Relaxed structures from a DFT study of Y on Al's site at the threading screw (c-type) dislocation in AlN (P63mc)

They can include metastable forms and reference structures, such as a clean host or a free molecule. Learned potentials proposed many of the starting structures, and made any amorphous part.

The defect in the dipole's cell (Al335N336Y), relaxed in r2SCAN:
672
Lattice="17.0646 -18.8737 2.4891 20.2065 18.8737 -2.4891 0 0 9.9566" pbc="T T T"
N 26.647 11.683 -1.412
N 17.384 11.67 -1.332
N 15.868 14.324 -1.333
N 20.465 11.691 -1.202
N 23.557 11.692 -1.231
N 18.919 14.404 -1.088
Al 14.233 9.889 -1.029
N 22.014 14.402 -1.04
Al 26.672 9.881 -0.869
Al 15.803 7.224 -0.828
Al 17.356 9.882 -0.767
Al 15.806 12.54 -0.825
N 20.464 17.107 -0.779
Al 18.903 7.19 -0.65
Al 25.117 7.19 -0.746
Al 20.457 9.886 -0.653
Al 23.563 9.887 -0.688
Al 25.121 12.578 -0.669
Al 17.349 4.506 -0.561
Al 22.011 7.188 -0.623
Al 18.904 12.582 -0.618
Al 22.012 12.582 -0.567
Al 20.455 4.496 -0.472
Al 23.572 4.49 -0.527
Al 17.346 15.264 -0.493
Al 20.46 15.275 -0.376
Al 18.901 1.81 -0.238
Al 22.013 1.805 -0.233
N 34.383 1.818 -0.22
N 4.915 4.506 -0.103
Al 1.807 0.884 0.104
Al 4.902 0.883 0.098
N 31.204 1.861 0.075
N 7.981 4.613 0.096
Al 14.112 -0.919 0.196
Al 26.52 -0.948 0.25
Al 35.967 0.883 0.164
N 9.337 2.075 0.175
N 32.845 4.525 0.241
Al 7.944 0.928 0.254
Al 32.788 0.915 0.307
N 9.596 7.202 0.397
Al 15.764 -3.576 0.492
Al 25.062 -3.607 0.501
Al 6.456 3.595 0.484
N 11.148 9.879 0.534
N 11.066 -4.499 0.604
N 11.16 4.504 0.585
N 29.77 -4.515 0.653
Al 29.601 -1.544 0.739
Al 11.067 1.503 0.673
N 29.721 4.512 0.697
Al 12.664 -3.524 0.826
Al 7.978 6.347 0.806
N 12.711 7.204 0.754
Al 26.586 -6.367 0.875
Al 28.043 -3.814 0.91
Al 31.324 3.547 0.935
Al 9.45 3.773 0.882
N 28.191 7.194 0.887
N 14.26 9.896 0.872
N 12.875 1.964 1.035
N 26.635 9.878 1.031
N 7.981 -4.485 1.061
N 26.618 4.497 1.125
N 14.283 4.556 1.092
N 15.819 7.212 1.073
N 17.367 9.897 1.132
N 15.818 12.589 1.07
Al 11.132 -6.282 1.184
N 31.445 -1.932 1.218
N 9.565 -1.734 1.228
N 28.174 1.786 1.241
Al 11.119 6.305 1.163
N 25.084 7.189 1.152
N 20.455 9.894 1.248
N 23.545 9.895 1.213
N 25.094 12.595 1.233
Al 9.574 -8.987 1.326
Al 29.732 -6.311 1.257
N 17.347 4.475 1.339
Al 29.785 6.291 1.293
N 18.905 7.182 1.25
N 21.997 7.183 1.279
Al 12.673 8.998 1.31
N 18.911 12.608 1.281
N 22.003 12.601 1.332
N 4.906 -4.476 1.354
N 20.444 4.473 1.43
N 23.543 4.475 1.376
N 17.346 15.318 1.397
Al 9.566 -3.616 1.516
N 6.434 -1.775 1.535
Al 28.224 8.984 1.473
Al 14.224 11.688 1.463
N 20.455 15.303 1.522
Al 8.018 -6.299 1.557
Al 31.338 -3.708 1.623
N 15.768 1.751 1.575
N 25.063 1.775 1.555
Al 28.207 3.639 1.573
Al 12.706 3.685 1.555
Al 14.238 6.346 1.57
Al 26.662 6.303 1.641
Al 15.79 9.008 1.616
N 3.358 -1.77 1.679
N 34.431 -1.753 1.66
N 18.877 1.77 1.663
N 21.98 1.771 1.669
Al 25.107 8.983 1.721
Al 17.344 11.688 1.747
Al 26.655 11.652 1.671
Al 15.743 14.39 1.736
Al 17.336 6.298 1.809
Al 18.897 8.988 1.798
Al 22.003 8.988 1.835
Al 23.557 11.682 1.847
Al 6.472 -3.609 1.923
Al 15.773 3.609 1.91
Al 20.447 6.292 1.909
Al 23.555 6.292 1.858
Al 20.449 11.687 1.875
N 17.293 -0.928 1.986
N 20.403 -0.923 1.971
N 23.479 -0.932 1.994
N 1.802 0.925 2.005
N 4.905 0.93 2.004
Al 25.107 3.606 1.954
Al 18.881 14.387 1.985
Al 22.004 14.377 2.037
Al 3.363 -3.601 2.085
N 14.089 -0.974 2.116
N 26.451 -0.94 2.101
Al 29.391 0.831 2.132
N 7.95 0.943 2.119
N 35.955 0.931 2.06
Al 18.884 3.602 2.069
Al 21.995 3.6 2.082
Al 7.885 -0.884 2.229
Al 10.67 -0.71 2.208
Al 14.136 0.949 2.184
Al 26.533 0.883 2.232
N 32.765 0.984 2.215
N 18.87 -14.375 2.342
N 18.863 -3.611 2.254
N 21.97 -3.617 2.267
Al 4.899 -0.911 2.345
Al 32.852 -0.932 2.323
Al 17.313 0.912 2.331
Al 23.521 0.907 2.341
Al 20.454 17.067 2.297
N 15.75 -14.369 2.443
N 20.423 -6.298 2.434
N 15.747 -3.616 2.388
N 25.073 -3.632 2.409
Al 1.808 -0.91 2.392
N 29.33 -0.894 2.358
Al 35.975 -0.911 2.41
Al 20.425 0.91 2.359
N 10.979 1.006 2.438
N 6.474 3.622 2.39
N 17.317 -11.685 2.523
N 20.426 -11.68 2.488
N 18.872 -8.989 2.521
N 21.976 -8.983 2.55
N 17.315 -6.297 2.491
N 23.534 -6.312 2.525
N 23.521 -11.651 2.604
N 15.768 -8.997 2.637
N 14.207 -11.668 2.705
N 25.093 -9.004 2.728
N 14.207 -6.335 2.693
N 12.635 -3.678 2.731
Al 15.735 -1.765 2.725
Al 18.855 -1.781 2.659
Al 21.945 -1.786 2.67
Al 3.357 1.782 2.685
N 9.555 3.7 2.742
N 8.025 6.328 2.706
N 26.632 -6.34 2.776
N 28.144 -3.704 2.764
Al 24.983 -1.797 2.784
Al 6.438 1.786 2.78
Al 34.405 1.771 2.826
N 31.296 3.675 2.84
Al 17.322 -15.293 2.891
Al 20.423 -15.296 2.864
N 12.644 -8.987 2.893
Al 20.416 -4.481 2.906
Al 18.877 -12.597 3.04
N 11.082 -11.671 3.008
Al 17.321 -4.477 2.965
Al 23.51 -4.495 2.985
Al 27.927 -1.847 2.97
Al 9.495 1.855 3.048
Al 4.909 4.485 2.973
Al 14.22 -15.292 3.071
Al 15.778 -12.592 3.148
Al 21.969 -12.589 3.083
Al 17.333 -9.896 3.15
Al 20.424 -9.889 3.109
Al 18.876 -7.185 3.07
Al 21.966 -7.182 3.092
N 11.084 -6.3 3.085
N 11.161 6.283 3.064
Al 23.509 -9.875 3.221
N 9.536 -8.987 3.225
Al 15.789 -7.201 3.196
N 29.757 -6.318 3.155
Al 14.239 -4.535 3.177
Al 7.978 4.525 3.228
N 29.741 6.3 3.195
N 12.711 8.98 3.211
Al 14.233 -9.884 3.334
Al 25.057 -7.208 3.27
Al 26.579 -4.536 3.266
Al 12.723 -1.956 3.317
Al 32.903 4.54 3.277
Al 12.678 -12.573 3.397
N 9.424 -3.723 3.385
Al 31.422 1.953 3.429
N 28.194 8.988 3.373
N 14.263 11.692 3.362
Al 26.628 -9.883 3.469
Al 12.68 -7.198 3.483
N 7.958 -6.328 3.458
N 31.287 -3.663 3.467
N 12.673 3.529 3.453
N 28.102 3.689 3.455
N 14.252 6.278 3.465
N 26.619 6.317 3.542
Al 9.567 7.196 3.469
N 15.809 8.985 3.515
Al 11.125 -9.89 3.632
Al 28.17 -7.205 3.575
N 25.086 8.99 3.622
Al 11.126 9.897 3.616
N 17.369 11.689 3.643
N 26.638 11.669 3.572
N 15.83 14.41 3.634
Al 11.101 -4.511 3.67
Al 29.693 -4.543 3.731
Al 11.077 4.502 3.683
N 17.35 6.272 3.707
N 18.908 8.978 3.697
N 22.001 8.982 3.736
N 23.553 11.697 3.748
Al 9.568 -7.206 3.843
N 6.43 -3.575 3.833
N 10.962 -1.368 3.802
N 15.789 3.566 3.801
Al 29.76 4.509 3.763
N 20.448 6.273 3.809
N 23.54 6.274 3.761
Al 12.665 7.197 3.844
N 20.46 11.691 3.776
N 29.675 1.271 3.857
N 25.081 3.569 3.864
Al 14.227 9.897 3.95
N 18.918 14.4 3.888
N 22.016 14.403 3.939
N 3.343 -3.573 3.985
N 18.888 3.574 3.967
N 21.987 3.571 3.982
Al 28.22 7.201 3.957
N 7.905 -0.866 4.076
N 14.127 0.869 4.098
N 26.562 0.85 4.09
Al 14.201 4.493 4.146
Al 15.778 7.197 4.148
Al 26.664 9.875 4.114
Al 15.791 12.589 4.125
Al 7.969 -4.594 4.178
Al 9.288 -2.054 4.209
Y 30.637 -1.553 4.227
N 4.885 -0.877 4.244
N 32.852 -0.787 4.231
N 17.309 0.879 4.223
N 23.522 0.872 4.242
Al 27.974 1.996 4.243
Al 26.626 4.569 4.233
Al 25.097 7.21 4.234
Al 17.342 9.888 4.205
N 20.485 17.105 4.198
N 1.802 -0.878 4.29
N 35.974 -0.873 4.3
N 20.426 0.88 4.258
Al 12.462 1.77 4.255
Al 18.889 7.189 4.325
Al 20.45 9.887 4.325
Al 23.556 9.893 4.291
Al 25.12 12.581 4.31
Al 4.904 -4.504 4.432
Al 17.317 4.497 4.414
Al 21.999 7.191 4.356
Al 18.901 12.582 4.358
Al 22.01 12.584 4.411
Al 20.437 4.496 4.506
Al 23.547 4.496 4.454
Al 17.36 15.274 4.473
N 15.803 -1.822 4.62
N 18.888 -1.81 4.557
N 21.997 -1.813 4.571
N 3.384 1.81 4.585
Al 15.709 1.806 4.595
Al 20.465 15.274 4.599
Al 6.436 -1.808 4.673
N 25.125 -1.818 4.688
Al 34.36 -1.78 4.699
N 6.52 1.809 4.681
Al 18.864 1.808 4.733
Al 21.981 1.805 4.75
Al 25.08 1.797 4.678
N 34.458 1.844 4.723
N 17.316 -15.26 4.791
N 20.428 -15.262 4.764
N 20.436 -4.5 4.807
Al 3.353 -1.809 4.764
N 18.878 -12.578 4.94
N 17.328 -4.505 4.863
N 23.555 -4.508 4.888
N 28.28 -1.866 4.85
N 9.701 1.857 4.905
N 4.941 4.498 4.875
N 14.202 -15.254 4.965
N 15.764 -12.572 5.048
N 21.986 -12.571 4.984
N 17.328 -9.895 5.049
N 20.433 -9.885 5.009
N 18.881 -7.195 4.97
N 21.99 -7.19 4.993
N 23.54 -9.877 5.119
N 15.787 -7.225 5.095
N 14.265 -4.613 5.073
N 12.912 -2.073 5.149
Al 17.345 -0.88 5.058
Al 20.438 -0.883 5.051
Al 23.546 -0.883 5.088
Al 1.826 0.884 5.082
Al 4.939 0.881 5.087
Al 36.004 0.887 5.129
N 8.059 4.515 5.118
Al 17.317 -17.09 5.199
N 14.212 -9.874 5.233
N 25.105 -7.205 5.167
N 26.676 -4.522 5.158
Al 14.305 -0.923 5.223
Al 26.731 -0.927 5.192
Al 8.131 0.923 5.184
N 32.918 4.621 5.173
N 12.655 -12.535 5.288
Al 18.886 -3.577 5.333
Al 21.987 -3.582 5.344
Al 32.978 0.904 5.339
N 31.566 2.069 5.273
Al 18.878 -14.394 5.42
N 26.669 -9.885 5.368
N 12.649 -7.203 5.384
N 9.611 7.194 5.366
Al 15.779 -14.391 5.522
N 11.093 -9.886 5.533
N 28.238 -7.191 5.474
Al 20.431 -6.278 5.513
Al 15.79 -3.592 5.454
Al 25.089 -3.589 5.498
Al 6.481 3.579 5.479
N 11.157 9.882 5.514
Al 17.335 -11.694 5.601
Al 20.427 -11.688 5.566
Al 18.883 -8.985 5.598
Al 21.975 -8.978 5.631
Al 17.339 -6.284 5.566
Al 23.532 -6.284 5.609
N 11.089 -4.502 5.569
N 29.817 -4.451 5.644
N 11.181 4.503 5.577
Al 23.514 -11.671 5.692
Al 15.798 -8.999 5.718
N 9.539 -7.199 5.744
Al 11.184 -1.495 5.652
N 29.742 4.5 5.667
N 12.707 7.193 5.74
Al 14.241 -11.67 5.778
Al 25.079 -8.989 5.808
Al 14.268 -6.345 5.787
Al 26.635 -6.296 5.849
Al 28.187 -3.525 5.836
Al 29.841 1.516 5.769
Al 9.583 3.53 5.803
Al 8.02 6.294 5.777
N 14.263 9.886 5.849
Al 12.799 -3.769 5.86
N 28.191 7.206 5.858
Al 12.681 -8.992 5.971
N 9.377 -1.959 6.02
Al 31.459 3.776 5.968
N 14.271 4.489 6.028
N 15.813 7.191 6.044
N 26.647 9.899 6.013
N 15.85 12.545 6.025
Al 11.128 -11.677 6.094
Al 11.13 -6.3 6.149
N 7.968 -4.551 6.082
N 28.028 1.946 6.063
N 26.614 4.546 6.137
N 25.083 7.207 6.135
N 17.373 9.876 6.104
Al 29.743 -6.253 6.244
N 12.686 1.741 6.195
Al 11.117 6.287 6.153
N 18.907 7.177 6.226
N 20.459 9.891 6.226
N 23.548 9.902 6.192
N 25.107 12.607 6.209
Al 9.575 -8.991 6.302
N 4.905 -4.471 6.332
N 17.348 4.478 6.317
Al 29.782 6.304 6.261
N 22.001 7.182 6.258
Al 12.677 8.99 6.288
N 18.922 12.597 6.26
N 22.012 12.603 6.311
N 20.45 4.471 6.407
N 23.548 4.469 6.355
Al 14.242 11.675 6.432
N 17.394 15.303 6.381
Al 9.546 -3.678 6.541
N 31.406 -1.643 6.489
N 15.817 1.778 6.499
Al 12.684 3.622 6.484
Al 14.233 6.303 6.524
Al 28.23 8.996 6.451
N 20.477 15.303 6.499
Al 8.013 -6.34 6.56
Al 31.345 -3.549 6.611
N 34.478 -1.762 6.605
N 6.484 -1.746 6.568
N 25.118 1.74 6.579
N 18.897 1.772 6.635
Al 28.188 3.675 6.601
Al 26.661 6.335 6.638
Al 15.79 8.991 6.588
Al 26.679 11.686 6.649
N 3.376 -1.767 6.665
N 22.004 1.765 6.652
Al 25.112 9 6.703
Al 17.365 11.656 6.724
Al 15.859 14.283 6.733
Al 17.338 6.297 6.786
Al 23.561 6.291 6.837
Al 18.903 8.979 6.776
Al 22.009 8.987 6.813
Al 23.569 11.689 6.825
Al 6.478 -3.604 6.902
Al 15.78 3.613 6.887
Al 25.118 3.597 6.932
Al 20.451 6.289 6.887
Al 20.462 11.681 6.854
N 17.343 -0.927 6.963
N 20.445 -0.924 6.95
N 23.564 -0.934 6.98
N 1.827 0.926 6.983
N 4.948 0.931 6.982
N 35.995 0.936 7.035
Al 18.891 3.602 7.044
Al 18.92 14.372 6.968
Al 22.025 14.378 7.016
N 17.338 -17.057 7.097
Al 3.368 -3.599 7.067
N 26.779 -0.993 7.11
N 14.3 -0.936 7.088
N 8.156 0.978 7.104
Al 22.004 3.596 7.063
N 18.883 -3.61 7.233
N 21.994 -3.617 7.242
Al 8.117 -0.945 7.174
Al 11.573 0.726 7.176
Al 14.363 0.891 7.196
Al 26.734 0.924 7.195
N 32.94 0.948 7.223
N 18.886 -14.374 7.32
Al 4.938 -0.908 7.328
Al 33.021 -0.89 7.332
Al 17.353 0.914 7.304
Al 20.447 0.91 7.338
Al 23.562 0.905 7.328
Al 20.487 17.067 7.278
N 15.777 -14.357 7.421
N 20.434 -6.299 7.413
N 15.773 -3.618 7.359
N 25.112 -3.631 7.391
N 11.275 -0.991 7.41
Al 1.828 -0.908 7.37
Al 36.012 -0.906 7.374
Al 30.343 -0.585 7.447
N 6.495 3.617 7.374
N 17.329 -11.679 7.501
N 20.438 -11.684 7.467
N 18.88 -8.989 7.499
N 21.988 -8.99 7.53
N 17.327 -6.299 7.467
N 23.547 -6.307 7.507
N 23.547 -11.68 7.588
N 15.778 -8.986 7.617
Al 18.89 -1.781 7.64
Al 21.993 -1.786 7.644
N 29.882 1.103 7.591
N 14.23 -11.637 7.678
N 25.102 -9.007 7.703
N 14.224 -6.321 7.687
N 26.657 -6.344 7.737
N 12.694 -3.692 7.719
N 28.233 -3.681 7.744
Al 15.81 -1.782 7.746
Al 25.118 -1.782 7.719
Al 3.382 1.782 7.66
Al 6.509 1.768 7.715
N 9.611 3.682 7.709
N 8.036 6.335 7.668
Al 20.44 -15.296 7.841
Al 34.467 1.796 7.837
N 31.354 3.727 7.833
Al 17.338 -15.291 7.87
N 12.648 -8.978 7.871
Al 17.338 -4.482 7.939
Al 20.433 -4.481 7.884
Al 14.245 -15.27 8.031
Al 18.886 -12.596 8.019
N 11.093 -11.661 7.996
Al 18.885 -7.185 8.048
Al 23.534 -4.485 7.969
Al 12.754 -1.846 8.019
Al 4.92 4.477 7.954
Al 15.79 -12.581 8.123
Al 21.982 -12.597 8.064
Al 17.34 -9.892 8.129
Al 20.431 -9.891 8.087
Al 21.978 -7.185 8.071
N 11.089 -6.274 8.05
N 29.784 -6.298 8.145
N 11.164 6.301 8.055
Al 23.524 -9.891 8.196
N 9.54 -8.968 8.203
Al 15.801 -7.194 8.183
Al 25.073 -7.207 8.238
Al 14.27 -4.518 8.204
Al 26.624 -4.54 8.198
Al 31.42 1.906 8.169
Al 8.005 4.536 8.157
N 29.743 6.292 8.16
N 12.714 8.986 8.188
Al 14.244 -9.864 8.314
Al 28.152 -1.959 8.326
Al 9.521 1.96 8.298
Al 32.936 4.543 8.308
N 14.272 11.677 8.335
Al 12.717 -12.519 8.381
Al 26.635 -9.89 8.443
N 9.578 -3.52 8.439
N 12.825 3.727 8.354
N 14.293 6.331 8.425
N 28.198 8.983 8.351
Al 12.683 -7.186 8.456
N 7.999 -6.27 8.454
N 31.45 -3.711 8.484
N 28.219 3.545 8.497
N 26.65 6.278 8.534
Al 9.566 7.195 8.452
N 15.824 8.997 8.49
Al 11.128 -9.875 8.613
Al 28.188 -7.196 8.55
Al 11.148 4.513 8.642
N 25.098 8.981 8.601
Al 11.12 9.879 8.592
Al 11.174 -4.493 8.667
Al 29.774 -4.514 8.716
N 17.365 6.28 8.689
N 23.553 6.268 8.736
N 18.919 8.974 8.677
N 22.008 8.98 8.714
Al 9.586 -7.186 8.834
N 6.463 -3.561 8.793
N 11.285 1.377 8.776
N 15.821 3.579 8.797
N 25.107 3.559 8.825
Al 29.815 4.512 8.76
N 20.459 6.272 8.787
Al 12.682 7.207 8.81
N 29.888 -1.358 8.919
N 18.909 3.574 8.943
Al 28.232 7.193 8.945
N 3.365 -3.571 8.965
N 14.343 0.871 9.043
N 22.005 3.571 8.961
Al 8.051 -4.485 9.136
N 8.125 -0.863 9.089
N 26.747 0.852 9.106
Al 14.282 4.597 9.145
Al 9.791 -1.763 9.247
N 4.943 -0.875 9.22
N 32.977 -0.863 9.196
N 17.365 0.88 9.204
N 20.453 0.88 9.237
N 23.568 0.873 9.222
Al 28.409 1.774 9.247
Al 12.961 2.059 9.18
Al 26.686 4.492 9.195
Al 31.586 -2.04 9.335
N 1.829 -0.878 9.268
N 36.013 -0.871 9.274
Al 4.936 -4.492 9.408
N 18.856 -1.809 9.539
N 21.959 -1.817 9.54
Al 6.543 -1.801 9.587
N 15.722 -1.806 9.647
N 25.027 -1.841 9.605
N 3.356 1.811 9.559
N 6.443 1.825 9.611
Al 15.815 1.812 9.635
Al 25.167 1.797 9.61
N 20.441 -15.262 9.741
Al 3.391 -1.806 9.735
Al 34.472 -1.81 9.723
N 17.329 -15.258 9.771
N 17.301 -4.497 9.842
N 20.418 -4.5 9.784
N 14.22 -15.242 9.937
N 18.879 -12.576 9.919
N 18.868 -7.191 9.949
N 23.525 -4.518 9.867
N 12.54 -1.853 9.877
N 15.769 -12.564 10.024
N 21.988 -12.579 9.963
N 17.321 -9.884 10.029
N 20.428 -9.886 9.987
N 21.976 -7.195 9.97
Al 17.305 -0.877 10.047
Al 20.413 -0.884 10.027
Al 23.498 -0.889 10.047
N 23.531 -9.889 10.093
N 15.762 -7.193 10.08
N 25.073 -7.244 10.137
N 26.577 -4.649 10.09
N 14.185 -4.512 10.095
N 27.886 -2.13 10.146
Al 17.342 -17.088 10.18
N 14.21 -9.866 10.213
N 12.672 -12.534 10.28
N 26.662 -9.893 10.345
Al 18.867 -3.576 10.311
Al 21.967 -3.583 10.322
Al 18.887 -14.393 10.398
N 12.635 -7.192 10.354
Al 15.79 -14.382 10.497
Al 20.429 -11.69 10.544
N 11.092 -9.881 10.511
N 28.216 -7.215 10.454
Al 17.327 -6.275 10.548
Al 20.421 -6.278 10.49
Al 17.337 -11.687 10.579
Al 18.879 -8.982 10.577
Al 21.97 -8.981 10.606
Al 23.518 -6.294 10.58
Al 23.516 -11.678 10.661
Al 15.788 -8.98 10.697
N 9.542 -7.191 10.731
Al 14.249 -11.661 10.765
Al 25.064 -9.011 10.784
Al 14.227 -6.29 10.759
Al 12.678 -8.98 10.95
Al 11.13 -11.675 11.067
N 17.308 -17.061 12.081
